DFT-HSE06 gives RuPt (P4/mmm, No. 123) a volume of 14.1 Å³/atom.

PET-OMat-S (machine-learned potential) predicts that ordered Ta<sub>0.5</sub>Nb<sub>0.5</sub>Pd (P4/mmm, No. 123) has an elastic constant C44 of 111.0 GPa and a Poisson's ratio (Hill average) of 0.317.